Computed values

Q: What does r2SCAN+rVV10 give for an N atom (bonded to 2 C and Sn, and to Ga of the surface) of intact adsorbed Sn(NMe2)4 on clean GaAs(110) slab (coverage 0.74 per nm²) (remark: partly dissociated, with a bond stretched by over 18%)?
A: The bonded N–C distance is 1.47 Å, the bonded N–Sn distance is 2.19 Å, the r(N_ads–Ga_surf) is 2.07 Å and the z − z(top heavy atom of the adsorbate-free surface) is 1.6 Å.

Q: What does r2SCAN+rVV10 give for an N atom (bonded to 2 C and Si, and to Si of the surface) of intact adsorbed SiMe3(NMe2) on clean Si(111)-(2×2) adatom–rest-atom surface (coverage 0.65 per nm²) (remark: the real surface's full reconstruction is left out)?
A: The bonded N–C distance is 1.49 Å, the bonded N–Si distance is 1.86 Å, the r(N_ads–Si_surf) is 1.96 Å and the z − z(top heavy atom of the adsorbate-free surface) is 2.0 Å.

Task: estimate the r2SCAN+rVV10 result for an N atom (in C8H24N4Ta; bonded to 2 C and Ta; accepting an H bond from O; one of 4 alike) of the adsorbed product of the step O-H* + Ta(NMe2)5 → O-Ta(NMe2)4* + HNMe2 on hydroxylated (0001) slab of hexagonal La2O3 (OH coverage: 10.0 nm⁻²) (coverage 0.83 per nm²) (remark: one of several forms of this termination; the surface is metastable, as it has a lower form; the product may have lower forms).
Answer: bonded N–C distance 1.45 Å, bonded N–Ta distance 2.17 Å, H···acceptor distance of the hydrogen bond accepted from O 2.06 Å and z − z(top heavy atom of the adsorbate-free surface) 1.8 Å

Task: estimate the r2SCAN+rVV10 result for an N atom (in a molecule with no bond to the surface; bonded to 2 C and Si; one of 2 alike) of intact adsorbed SiMe2(NMe2)2 on H-covered Ru(0001) (θ = 1 ML, fcc sites) (coverage 0.99 per nm²) (remark: at best metastable, as a reacted form is lower).
Answer: bonded N–C distance 1.46 Å, bonded N–Si distance 1.76 Å and z − z(top heavy atom of the adsorbate-free surface) 3.5 Å